DFT results

At the r2SCAN level, LiLaGe (space group P6<sub>3</sub>mc, No. 186) shows a crystal density of 5.12 g/cm³, an energy relative to competing phases of 12 meV/atom, a crystal binding energy relative to isolated atoms of 3.90 eV per atom and an electronic DOS g(E<sub>F</sub>) of 0.06 per eV per atom.

At the r2SCAN+rVV10 level, ZrV<sub>2</sub>S<sub>5</sub> (space group P-1, No. 2) (remark: the magnetic order is undecided) shows a max. atomic moment of 1.83 Bohr magnetons, a magnetization of 0.30 T, an absolute spin polarisation at the Fermi level of 100 % and a lowest energy among non-FM spin configurations, referenced to FM of -1 meV per magnetic atom.

According to PBEsol+DMFT at 600 K with a fixed double counting, Co<sub>4</sub>Ga<sub>3</sub> (space group I4/mmm, No. 139) (double counting: fixed, bands: pbesol, kelvin: 600) has a smaller of the magnetic-ion shares of the valence and conduction band edge states in DMFT, taken as 0 when no gap exists or a wide band sets it of 0.00 %.

At the r2SCAN+U+rVV10 level, Fe<sub>3</sub>SbO<sub>6</sub> (space group P-3, No. 147) shows a total magnetic moment per atom of 0.00 μB/atom.

At the r2SCAN+rVV10 level, Au<sub>2</sub>RuTe<sub>3</sub> (space group Pm, No. 6) shows a computed bandgap energy of 0.00 eV.

According to r2SCAN, PtBe<sub>2</sub>B<sub>2</sub> (space group Aea2, No. 41) has a ΔE<sub>f</sub> of -0.17 eV per atom.

At the r2SCAN level, VFeAl (space group Imma, No. 74) shows a max. atomic moment of 2.36 Bohr magnetons, a magnetization of 0.00 T, an absolute spin polarisation at the Fermi level of 0.00 % and a lowest energy among non-FM spin configurations, referenced to FM of -37 meV per magnetic atom.

According to derived from the RPA on the spins' coupling (on r2SCAN+U's orbitals), ZnFeOCl<sub>3</sub> (space group P2<sub>1</sub>, No. 4) has an E<sub>FM</sub> − E<sub>AFM</sub> for the lowest antiparallel configuration (RPA) of 193 meV per magnetic atom.